We ran r²SCAN on cubic HfO2 in Fm-3m and found that its enthalpy of formation is -3.84 eV/atom. As measured, HfO2 (monoclinic, P21/c) has a formation enthalpy of -1144.7 kJ/mol (298 K).

When Ca2Ru2N3F3 in Fmm2 is calculated with PBE, the enthalpy of formation is -1.27 eV/atom.

We ran PBE on Pr2NiB10 in Pbam, orthorhombic and found that its enthalpy of formation is -0.52 eV/atom.

When Ru11Rh in Pmm2, orthorhombic is calculated with SevenNet-l3i5 (machine-learned potential), the enthalpy of formation is 0.00 eV/atom.